rock-salt indium nitride, (110) surface plane, d$_{slab}$ = 6.6 Å
functional: PBEsol
work function Φ: 4.46 eV

C16 Zr2Ni (I4/mcm), (101) surface, 6.1 Å film
functional: PBE
work function Φ: 3.56 eV

Sn2Sb2SeTe4 (Cm), (010) surface, 9.1 Å film
functional: PBE
work function Φ: 4.54 eV

MgCuSn (F-43m), (110) surface, 8.7 Å film
functional: LDA
work function Φ: 4.49 eV